First-principles data

At the PBE0-D3(BJ)//ωB97X-D3(BJ) level, the gas-phase dissociative electron attachment e⁻ + Ir(MeCp) → Ir⁻ + MeCp (remark: not checked against measurements) shows a 0 K thermochemical threshold energy of 1.43 eV.
At the r2SCAN + transition-state theory with r2SCAN vibrations level, a Si-site vacancy (VSi) in Pt2Si in I4/mmm (remark: this method missed its lab check on diffusion in compounds; a lower path may exist) shows a log10 D_defect (cm²/s) at 300 °C, in-plane (⊥ c) of -27.1.